Simulation summary

## α-cristobalite SiO2(101) with 4.9 single silanols per nm², band of the Zn-O stretch of OH bonded to Zn (mixed with the Zn-O stretch of O bonded to Si and Zn; motion of the slab's own bonds; one mode per cell) at the reacting site before the step Zn-O-H* + Hf(NMe2)4 → Zn-O-Hf(NMe2)3* + HNMe2 (earlier: ZnMe2 binds at O-H and loses Me as CH4, then H2O replaces the grafted group's Me with OH, releasing CH4), 1.6 nm² cell
DFT (PBEsol) results
mean length of the bonds involved in the stretch: 1.808 Å